Simulation summary

crystal, space group, case, method, remark, result
clean (110) surface of molybdenum, -, "(diisopropylamino)silane adsorbed on a full inhibitor layer of (dimethylamino)trimethylsilane (bound by SiMe3(NMe2) → SiC5H14N* + ½ H2; 2.0 per nm²), less one molecule per cell,, 10 Pa gas pressure, 1.54 nm² cell", transition-state theory on optB88-vdW//r²SCAN+rVV10, not checked against measurements; with estimated vibrations, "log10 of the equilibrium site occupancy (fraction of sites) by the intact molecule at 250 °C, neglecting reactions 0.0"
gaseous Mo(CO)2, -, name: dicarbonylmolybdenum, PBE0-D3(BJ)//ωB97X-D3(BJ), a ground state's spin is unsure, ionization energy without geometry relaxation 7.47 eV; adiabatic ionisation potential (AIP) 7.08 eV
amorphous In-Ga-Zn oxide (In:Ga:Zn = 5:1:6), -, "O atom (bonded to 1 In and 3 Zn; 2.58 Å from the defect) at interstitial H (charge -1; as a hydroxyl; nearest metals Zn at 2.4 Å, In at 2.6 Å, In at 2.8 Å, In at 2.9 Å and In at 3.1 Å)", HSE06 on r²SCAN geometries, "such values missed their lab check; a learned potential made the glass; metals trap two of the electrons, and in HSE06 such forms are almost never as stable as charge +1; includes a lasting rearrangement of the glass", C_Q (e²qQ/h) of ¹⁷O 2.88 MHz
gaseous SnCl2(OEt), -, name: dichloro(ethoxo)tin, ωB97X-D3(BJ), -, zero-point energy correction 1.978 eV
gaseous GeMe3(NCO), -, name: (isocyanato)trimethylgermane, r²SCAN-D4//ωB97X-D3(BJ), not checked against measurements; the ion is at best metastable; a dipole-bound anion wouldn't show in this basis, EA (adiabatic) -0.60 eV
self-trapped holes (a peroxide at charge +2) in amorphous InGaZnO4 of low density (5.24 g/cm³), -, "on atoms within a few Å of an O site at the top of the valence band, originally bonded to Ga at 1.88 Å, Zn at 1.90 Å, In at 2.06 Å", DD-PBE0, "a learned potential made the glass; not checked against measurements, and a related check on crystals missed; one site in one model", (+2/0) thermodynamic transition level below the conduction band edge 2.11 eV; (+2/0) thermodynamic transition level above the valence band edge 1.49 eV
InGaZnO4 (space group R3m) doped with 3.1×10²¹ cm⁻³ Ti on 25% of the In sites, -, "gallium and zinc occupying different crystal layers, neutral dopant superlattice, r2SCAN cell parameters of the undoped host, SOC excluded", LAK on r²SCAN geometries, "not checked against measurements; dopant states pin the Fermi level, so the carrier count is an estimate", "change in VBM energy due to doping, with the host atom cores as reference 0.017 eV; unfolded spectral weight of the valence band maximum 98 %; Ti-projected weight of the valence-band edge 0.1 %; valence-band-edge spin splitting ΔE_v (minority − majority) 0.000 eV; CBM shift upon doping, with host-core alignment 0.233 eV; spectral weight P_Km(k) of the conduction band edge state 88 %"
a single Cu adatom on two layers of pseudomorphic Rh on Ir(111), -, -, RPBE, not checked against measurements; the added element's arrangement is assumed, E_a for hopping along the fast-diffusion direction 0.101 eV
a-InGaZnO (In:Ga:Zn = 2:1:2), -, "In atom (bonded to 6 O; 2.73 Å from the defect) at interstitial H (charge +1; as a hydroxyl; nearest metals In at 2.6 Å, Zn at 2.7 Å, In at 2.7 Å, In at 2.7 Å and In at 2.8 Å)", r2SCAN, "such values missed their lab check, which had only other elements; a learned potential made the glass", QCC C_Q for In-115 -139 MHz; electric field gradient asymmetry parameter 0.86
a-InGaZnO (In:Ga:Zn = 4:1:1), -, "O atom (bonded to 3 In; 3.53 Å from the defect) at an O vacancy (charge +2; the missing O was bonded to 3 In and 1 Ga; nearest metals Ga at 2.1 Å, In at 2.5 Å, In at 2.5 Å, In at 2.6 Å and Zn at 2.8 Å)", r2SCAN, such values missed their lab check; a learned potential made the glass, C_Q (e²qQ/h) of ¹⁷O 3.04 MHz; electric field gradient asymmetry parameter 0.56
α-quartz SiO2, P3221, "Al on Si's site next to As on Si's site, charge -1, spin 1/2, about C1 symmetry, nucleus: O with 2 Si at 1.62 Å, 4.19 Å from the atom with the most spin", HSE06, this charge is never the stable one, N_p↑ − N_p↓ in the atom's PAW sphere 0.011 electrons
W(CO)5 adsorbate on the silicon-terminated (112) face of tetragonal-phase WSi2, -, -, r²SCAN+rVV10//rev-vdW-DF2, the same calculation in rev-vdW-DF2 missed its lab check, formation energy w.r.t. W(s) + CH4(g) + H2O(g) + H2(g) 9.67 eV
clean TiN(100) surface, -, "reaction WF6 → WF6* (between the inhibitors) at a full inhibitor layer of aniline (bound by aniline → C6H6N* + ½ H2; 4.5 per nm²), less one molecule per cell,, cell footprint 1.78 nm²", rev-vdW-DF2//r²SCAN+rVV10, not checked against measurements, reaction energy from the separated reactants to the adsorbed products -1.92 eV
"hydroxylated monoclinic HfO2(-111), with 2.3 terminal OH and 2.3 bridging OH per nm²", -, "C atom (bonded to 2 H, O and C) of intact adsorbed BuOH, coverage 0.76 per nm²", HSE06 ΔSCF on r²SCAN+rVV10 geometries, "its lab check passed, but had no case like this", C 1s core-electron binding energy (CEBE) from the adsorbate-free substrate's vacuum level on a scale anchored to one measured line 291.89 eV
an isolated pair of neutral F and In atoms, -, "lowest electronic state found, head-on collision, by centre-of-mass energy", scalar-relativistic CCSD(T), not checked against measurements, classical turning point at 1 eV 1.470 Å; classical turning point at 3 eV 1.426 Å; classical turning point at 10 eV 1.321 Å; classical turning point at 30 eV 1.163 Å; classical turning point at 100 eV 0.925 Å; classical turning point at 300 eV 0.694 Å
B-Ta2O5, C2/c, interstitial Ru, HSE06, a lower state may be missing; less sure for a partly filled d or f shell; the host's gap is unsure; this method missed its lab check, (+2/0) thermodynamic transition level above the valence band edge 4.16 eV; (+2/0) thermodynamic transition level below the conduction band edge 0.60 eV
the aqueous reaction Si(OH)3(NHBH2) + H2O → BH2(NH2) + Si(OH)4, -, "undissociated molecules at 1 mol/L in pure water, no explicit solvent", r²SCAN-D4/SMD//B3LYP-D4, checked against only a few measurements, free-energy change ΔG from reactants to products at 25 °C -60.5 kJ/mol
N doping on the O site in an amorphous HfO2 capacitor stack with Ru(0001) electrodes on both sides, -, "d = 1.4 Å from the electrode's outermost plane, interface 1, 3 Hf + 1 Ru coordination, 10.5×10¹³ cm^-2", r2SCAN, one site in one model; the defect moves or rebonds away from this site, "electron transfer to the electrode from the defect (QTAIM/Bader), number of electrons -0.15; N–Ru bond length, the shortest bond of the N atom 1.99 Å; q_B(N), the net Bader charge -1.34 e"
RhAl, Pm-3m, "free-standing 0.74 nm thick (100) film, 5 atomic layers, both faces Al-terminated", RPBE on rescaled r²SCAN geometries, this method missed its lab check on elements' work functions, work function Φ 3.82 eV
zinc-blende Si0.5Ge0.5, F-43m, "Rh_Si, atomically ordered alloy, global-minimum geometry for each charge state q", r2SCAN, the same atoms are lower as another defect; the spin is unsure; not checked against measurements, "relaxation volume in charge state -1 with the Fermi level at the valence band maximum -1.8 Å3; relaxation volume of the defect with charge -1, electron chemical potential at the CBM 1.0 Å3; biaxial strain coefficient of the defect formation energy ((001) plane, tensile positive), lowest value over all orientations, charge state -1, Fermi energy at the valence-band edge -67 meV/%; upper bound over defect orientations of the formation energy change per unit tensile biaxial strain in the (001) plane, charge -1, Fermi level at VBM 53 meV/%; strain sensitivity of the defect formation energy under [110] uniaxial tensile stress, signed minimum over orientations (q = -1, Fermi level at VBM) -120 meV/%; formation energy change per unit tensile strain under [110] uniaxial stress, highest value over orientations, q = -1, E_F at the valence band maximum 55 meV/%"
gaseous CHCl3, -, name: trichloromethane, ωB97X-D3(BJ), -, zero-point energy correction 0.556 eV; ω_min (harmonic) 267 1/cm; max. harmonic vib. freq. 3202 1/cm
indium monophosphide, -, "H_i, q = +1, defect density 1×10²⁰ cm⁻³, without phonon-carrier scattering", r²SCAN + T-matrix and Boltzmann transport, "this method missed its lab check on dopants that give free carriers; the defect's scattering is probably a little low; rough, as an atom is too loosely held to be harmonic", κ_lat at room temperature with defect-induced IFC changes alone (defect mass set to zero) 21.5 W/m-K
Ta3N5, Cmcm, interstitial Al, HSE06, -, Al–N nearest-neighbour bond length for charge +3 2.03 Å
CuI(ad) + Si(ad) → Cu(ad) + SiI(ad) on Cu(111), -, -, optB88-vdW//rev-vdW-DF2, "the same calculation in rev-vdW-DF2 missed its lab check; only an estimate, as no saddle converged; the top lies below the separated reactants or products", reaction barrier referenced to the separately adsorbed reactants 0.17 eV